| Crystal | Space group | Case | Method | Result |
|---|---|---|---|---|
| PdNi3(10-10) surface | R-3m, #166 | 4.4-Å-thick slab | PET-OMat-S (machine-learned potential) | surface energy σ 1.90 J m⁻² |
| Sc2ZrZn | P4/mmm | (110) surface, 4.5 Å film | DFT (PBEsol) | vacuum work function 3.55 eV |
| Rh2AgSi(110) surface | P4/mmm, #123 | 8.1-Å-thick slab | LDA (VWN) | average DOS within approximately ±0.2 eV of the Fermi level 0.758 states/eV per atom |
| SrIr2P2 | P32 | Ni substituting for Ir (site 2 of 2), 1 in 18 | BEEF-vdW | computed HOMO-LUMO energy gap ΔEHL 0.000 eV |
| RhPdNiAl | F-43m, #216 | - | DFT (PBEsol) | elastic constant C12 195.3 GPa; elastic constant C44 124.2 GPa; maximum atom-resolved spin moment 0.548 μB; polycrystalline Poisson's ratio ν (Hill average) 0.369 |
| Mo4Rh8Co3Ni | Cm | - | DFT (PBEsol) | formation energy -0.18 eV per atom |
| Mg2YAu(001) surface | Cmcm, #63 | 12.0-Å-thick slab | DFT (PBEsol) | average DOS within approximately ±0.2 eV of the Fermi level 0.693 states/eV per atom |
| Ba2Ag6In | P-3m1, #164 | - | HSE06 hybrid DFT | bulk modulus 42 GPa |